{"formula": "tetragonal TiTaVO6", "sg": "I4_1md", "xc": "r2SCAN+U", "modulus of rigidity (G) [GPa]": 106, "E [GPa]": 275}
{"formula": "tetragonal Nb2GeSi2As", "sg": "P4mm", "xc": "r2SCAN", "E_form [eV atom⁻¹]": -0.53}
{"formula": "(100) orthorhombic V2WO8 surface", "sg": "Cmm2", "xc": "r2SCAN+rVV10", "surface formation energy [J/m^2]": 0.34}
{"formula": "HgBeTe2", "sg": "Pmc21", "xc": "r2SCAN+rVV10", "D_calc [g/cc]": 6.92, "E_coh [eV atom⁻¹]": 2.68}
{"formula": "(11-20) rhombohedral CdZn3B6O13 surface", "sg": "R3m", "xc": "r2SCAN", "remark": "may be polar", "surface formation energy [J/m^2]": 1.52}
{"formula": "tetragonal LaGd4Y3O8Te2F4", "sg": "P4mm", "xc": "HSE06", "theoretical energy band gap [eV]": 1.98}
{"formula": "Al2WN4", "sg": "R-3", "xc": "r2SCAN", "D_calc [g/cc]": 5.36, "energy relative to competing phases [meV atom⁻¹]": 54, "E_coh [eV atom⁻¹]": 5.98}
{"formula": "cubic Y3InN", "sg": "Pm-3m", "xc": "r2SCAN", "modulus of rigidity (G) [GPa]": 70, "E [GPa]": 167}
{"formula": "trigonal Li5CuO3", "sg": "P3m1", "xc": "r2SCAN+U", "D_calc [g/cc]": 3.16, "energy relative to competing phases [meV atom⁻¹]": 110}
{"formula": "trigonal HfTa5C3", "sg": "P31m", "xc": "r2SCAN", "E_form [eV atom⁻¹]": -0.69}
{"formula": "triclinic La4HfTiNb2O6N6", "sg": "P1", "xc": "r2SCAN", "D_calc [g/cc]": 7.17, "energy relative to competing phases [meV atom⁻¹]": 11, "E_coh [eV atom⁻¹]": 6.86}
{"formula": "AgBiHfTiO6", "sg": "R3", "xc": "r2SCAN", "cell volume per atom [Å³/atom]": 12.7}
{"formula": "monoclinic Cu2ZnSnO4", "sg": "C2/m", "case": "temperature: 600, bands: hse06, doping: 21", "xc": "Boltzmann transport at a constant relaxation time (r2SCAN's bands fitted to HSE06's, with spin-orbit coupling)", "p-type PF_max (600 K, τ = 10 fs) [μW/(cm K²)]": 65.8, "doping-optimized p-type power factor along the most favorable axis at 600 K for a 10 fs scattering time [μW/(cm K²)]": 91.7, "p-type power factor anisotropy at 600 K (best-axis peak over worst-axis value at the same doping)": 6.3}
{"formula": "tetragonal Pt2HfO6", "sg": "P4_2/mnm", "xc": "r2SCAN", "theoretical energy band gap [eV]": 0.82}
{"formula": "monoclinic Ba8Fe7GaSi4O28", "sg": "P2", "case": "compare: mixture", "xc": "LDA", "DFT-LDA atomic volume [Å³/atom]": 14.85, "energy of formation ΔEf (DFT-LDA) [eV atom⁻¹]": -2.550, "maximum local magnetic moment (LDA) [μ_B]": 3.13}
{"formula": "monoclinic YScO2(O2)", "sg": "Cm", "case": "(11-1) surface", "xc": "r2SCAN+rVV10", "surface formation energy [J/m^2]": 1.10}
{"formula": "orthorhombic AlSbO4 (aluminium antimonate)", "sg": "Cmmm", "xc": "HSE06", "theoretical min. direct gap [eV]": 3.82, "theoretical energy gap including spin-orbit interaction [eV]": 3.82}
{"formula": "cubic BiAs (bismuth arsenide)", "sg": "Fm-3m", "xc": "r2SCAN+rVV10, from the Fermi surface", "directionally averaged Drude plasma energy [eV]": 1.04}
{"formula": "chalcopyrite ZnGeP2", "sg": "I-42d", "xc": "r2SCAN", "net magnetic moment μ [Bohr magnetons per atom]": 0.00}
{"formula": "Ga2OCl4", "sg": "P-1", "case": "(10-1) surface", "xc": "r2SCAN+rVV10", "surface formation energy [J/m^2]": 0.19}
{"formula": "Ba2SrCaIn2Sb2O12", "sg": "P1", "case": "wavelength: 266, thickness: 1200, diameter: 40, bias: 3, gap: HSE06, bands: semilocal", "xc": "a photodiode's simulation (drift-diffusion, with HSE06's gap and AMSET on r2SCAN's bands)", "photodetector bandwidth [GHz]": 8.07, "photodiode quantum efficiency (QE) at 266 nm [%]": 100, "bandwidth-efficiency product [GHz]": 8.07, "saturation photocurrent per unit area [A/cm²]": 1395.2}
{"formula": "rhombohedral CaHf6TiCo6PtSb7As", "sg": "R3m", "case": "temperature: 300", "xc": "Boltzmann equation in the hybrid HSE06", "remark": "k-mesh untested", "average κL at room temperature (HSE06, BTE) [W/(m K)]": 7.50, "κL along the lowest-κL direction (HSE06, 300 K) [W/(m K)]": 2.60, "ratio of the largest to the smallest principal lattice thermal conductivity at room temperature calculated with the HSE06 hybrid functional": 3.8}
{"formula": "CaGeO3 perovskite", "sg": "Pnma", "xc": "HSE06", "E_form [eV atom⁻¹]": -2.30, "measured": "CaGeO3 (triclinic, P-1): formation enthalpy -1285.3 kJ/mol (298 K)"}
{"formula": "orthorhombic Tb3PS2", "sg": "Immm", "xc": "PBEsol", "E_form [eV atom⁻¹]": -2.03}